Simulation summary

1. K3V(PO4)2 (No. 164): HSE calculated electronic band gap 3.05 eV